Calculated properties

amorphous SiO₂ with 4.1×10¹⁴ OH/cm², diethyl disulfide adsorbed, lateral cell area: 1.45 nm² / transition-state theory on HSE06-D3(BJ)//r²SCAN+rVV10 (remark: not checked against measurements; one patch of a glass that a learned potential made; the slab has a lower form) / Arrhenius activation energy for molecular desorption (250 °C): 1.08 eV / log10 k_des (k_des in s⁻¹) for desorption of the intact molecule at 150 °C: 4.1 / log10 k_des (k_des in s⁻¹) for desorption of the intact molecule at 250 °C: 6.6 / log10 k_des (k_des in s⁻¹) for desorption of the intact molecule at 350 °C: 8.2 / log10 k_des (k_des in s⁻¹) for desorption of the intact molecule at 450 °C: 9.4
bare Ru(0001), reaction Ru(tmm)(CO)3 → C7H5O3Ru* + H* (by C-H scission; Ru(tmm)(CO)3 = tricarbonyl(trimethylenemethane)ruthenium) at a full inhibitor layer of butylphosphonic acid (bound by BuPO3H2 → PC4H10O3* + ½ H2; 5.7 per nm²), less one molecule per cell,, 1.57 nm² cell, gas at 10 Pa / transition-state theory on r²SCAN+rVV10 (remark: not checked against measurements; from a constrained structure, not a true saddle; the reference layer relaxed to a lower form; the top may be a constrained point on the way into the layer; with estimated vibrations) / Arrhenius activation energy of the reaction from the adsorbed state at 250 °C: 1.90 eV / base-10 logarithm of the Arrhenius A factor for reaction from the adsorbed precursor state in s⁻¹ at 250 °C: 12.5 / decadic logarithm of the rate coefficient in s⁻¹ for reaction out of the adsorbed state at 250 °C: -5.9 / log10 of the rate constant of the reverse reaction in s⁻¹ at 250 °C: 5.5 / log10 of the probability of reaction per gas-surface collision at 250 °C: -19.8
Cu in Fm-3m, S migration by the interstitial mechanism, at the highest saddle for diffusion in three dimensions, S next to 6 Cu, host Cu displaced off the lattice sites / r²SCAN / minimum S-Cu distance: 2.02 Å / S offset from the closest perfect-lattice Cu position (a vacancy): 1.26 Å / jump length λ of the sulfur atom: 2.08 Å
amorphous In-Ga-Zn oxide (In:Ga:Zn = 2:1:1), O atom (neighbours Zn at 1.92 Å (which has 4 O), In at 2.03 Å (6 O), In at 2.13 Å (6 O); 3.4 Å from the defect) at an O vacancy (charge 0; the missing O was bonded to 2 In and 2 Zn; nearest metals In at 1.3 Å, In at 1.8 Å, Zn at 2.3 Å, Zn at 2.7 Å and Ga at 3.5 Å), 1 eV broadening, energy scale calibrated to ZnO's measured peak / LAK with a full core hole on r²SCAN geometries (remark: such values missed their lab check; a learned potential made the glass; includes a lasting rearrangement of the glass) / O K-edge onset energy (σ = 0.25 Mb): 531.44 eV / absorption-weighted mean photon energy ⟨E⟩ at the O K edge from 528 to 548 eV: 538.40 eV / O K-edge XAS peak position (1st of 3 peaks): 533.3 eV / position of the 2nd of 3 oxygen K-edge absorption peaks: 539.0 eV / position of the 3rd of 3 oxygen K-edge X-ray absorption peaks: 544.9 eV
low-density a-InGaZnO₄ model with ρ = 4.75 g·cm⁻³, O atom (neighbours Zn at 1.94 Å (which has 4 O), Zn at 1.95 Å (4 O), Zn at 2.04 Å (4 O), In at 2.23 Å (3 O); 3.5 Å from the defect) at an O vacancy holding one H (charge -1; as H on metal; the missing O was bonded to 1 In, 1 Ga and 1 Zn; nearest metals In at 1.7 Å, Zn at 1.8 Å, Ga at 2.3 Å, In at 3.7 Å and In at 4.2 Å) / r²SCAN ΔSCF (remark: not checked against measurements; a learned potential made the glass; metals trap two of the electrons, and in HSE06 such forms are almost never as stable as charge +1; without the cell's charged background, about 0.2 eV higher per unit of positive charge) / EB(O 1s) − ⟨EB(O 1s, defect-free film)⟩: -0.28 eV
gas-phase reaction Rh(cod)Cp → Rh(cod) + Cp, cod: 1,5-cyclooctadiene / rev-vdW-DF2//PBE0-D3(BJ) (remark: not checked against measurements) / ΔHr(T = 298 K): 384.4 kJ mol⁻¹
fluorosilicate glass (SiOF) with 7% F (modelled as Si36F8O68), reaction Si-F + HBr → Si-Br + HF of one molecule with one Si-F bond, at one 1.58 Å bond picked for a low product, with the attacked Si bonded to 1 F and 3 O, and the leaving F to 1 Si / r²SCAN on r²SCAN+rVV10 geometries (remark: barely checked against measurements; the glass is a bond-switching model; probably about 0.2 eV too low, to judge by coupled cluster on molecules) / energy of the transition state with respect to the separated reactants (free molecule and glass): 1.76 eV / E_act with respect to the molecule's most favorable state next to the bond: 1.94 eV
the reaction Ti(N(CH3)2)2(NH)Cl* → Ti(N(CH3)2)2Cl* + NH* on N/Ti-terminated TiN(100) / harmonic transition-state theory on rev-vdW-DF2 (remark: this method missed its lab check on barriers) / log10 of the forward rate constant in s⁻¹ at 200 °C: -14.7 / log10 of the forward rate constant in s⁻¹ at 300 °C: -9.7 / log10 of the forward rate constant in s⁻¹ at 400 °C: -6.2 / log10 of the reverse rate coefficient in s⁻¹ per surface site at 300 °C, for unit coverages of the reacting species: 7.2
(0001)-oriented β-Si₃N₄ with surface concentrations of 6.0 × 10¹⁴ NH₂/cm² and 6.0 × 10¹⁴ NH/cm², Si atom (in H7HfIN3Si; bonded to 2 H, N and I) of the adsorbed product of the step Hf-N-H* + SiH2I2 → Hf-N-SiH2I* + HI (earlier: HfCl4 binds at N-H and loses Cl as HCl, then NH3 replaces the grafted group's Cl with NH2, releasing HCl (three times)), adsorbed at a surface density of 0.67 × 10¹⁴ per cm² / PBEsol ΔSCF on r²SCAN+rVV10 geometries (remark: not checked against measurements; the product may have lower forms) / Si 2p3/2 core-electron binding energy shift (ΔCEBE) from Si attached to 2 H and 2 I in an isolated SiH₂I₂ molecule: -3.06 eV
MoO₂I₂ on H-precovered Mo(110) (10.7 H/nm²), simulation cell of 1.12 nm² in the surface plane / r²SCAN+rVV10//rev-vdW-DF2 (remark: the same calculation in rev-vdW-DF2 missed its lab check on clean surfaces; it may split as it lands) / ΔE_ads (negative for stable adsorption): -5.04 eV / change in adsorption energy relative to the clean surface (positive = weaker binding): 1.96 eV
gas-phase reaction Ru(C2H5)Cp(CO) + Si(OH)3(Si(OH)3) → Ru(Si(OH)3)2(C2H5)Cp(CO), second reactant: a molecular model of an oxygen vacancy, which is an Si-Si bond; surface modeled: silica / ωB97M-V//ωB97X-D3(BJ) / κ_Eckart (highest TS, 100 °C): 1 / κ_Eckart (highest TS, 200 °C): 1 / κ_Eckart (highest TS, 300 °C): 1 / κ_Eckart (highest TS, 400 °C): 1
adsorbate-free anatase TiO₂(101), etch step *TiF + HF(g) → *TiF-F + H (on 1 O) (HF splitting its H-F bond; once the site has reacted with 1 HF), lateral cell area of 1.16 nm² / HSE06-D3(BJ)//r²SCAN+rVV10 (remark: not checked against measurements) / E(TS) − E(adsorbed state): 1.15 eV / transition state energy with respect to the separated reactants: 0.44 eV / Eb,rev: 0.08 eV
beta-PtO₂ in Pnnm / rev-vdW-DF2 / ΔE(P42/mnm − this structure): 0.046 eV/atom
aqueous oxidation of the Si-Si bond of SiH(OH)-SiH2 in the ring SiH(OH)(SiH2)3 (a cluster model of amorphous silicon) by peracetic acid, 3 more waters included explicitly, 1 mol dm⁻³ etchant, oxidation proceeds stepwise / ωB97M-V/SMD//B3LYP-D4 (remark: this method missed its lab check) / Gibbs energy of activation at 25 °C taken as the largest increase from the reactants or any preceding minimum: 72.1 kJ mol⁻¹ / log10(k_Eyring/s⁻¹) per bond at 25 °C with 1 mol/L etchant: 0.2 / per-bond log_10(k_TST/L mol⁻¹ s⁻¹) at 25 °C in the dilute limit: 0.2
monoclinic HfO2(001) between Ti3AlC(001) electrodes, Ti atom (bonded to 2 O at 2.11 to 2.48 Å and 3 Al at 2.75 to 3.00 Å; bonded to the added O; in the electrode's outer plane) at O on C's site (2.1 Å into the electrode from the electrode's outer plane) in a stack / LAK ΔSCF on r²SCAN geometries (remark: atoms' shifts narrowly missed their lab check; one small model of the interface; the stack's own moments are left out) / titanium 2p3/2 photoelectron binding energy Eb below the Fermi level, calibrated to one experimental reference line: 454.22 eV / ΔEB(Ti 2p) relative to the electrode-interior average without the defect: 0.10 eV
an adlayer of Me-amd on Si-terminated NiSi2(111), 1.15 nm² cell, Me-amd: N,N'-dimethylacetamidinate / rev-vdW-DF2 / surface work function at 0.9 adsorbates/nm²: 3.32 eV / average QTAIM (Bader) charge per adsorbate at 0.9 nm⁻²: -0.84 e / surface work function at 1.7 adsorbates/nm²: 2.50 eV / average QTAIM (Bader) charge per adsorbate at 1.7 nm⁻²: -0.89 e / surface work function at 2.6 adsorbates/nm²: 1.99 eV / average QTAIM (Bader) charge per adsorbate at 2.6 nm⁻²: -0.92 e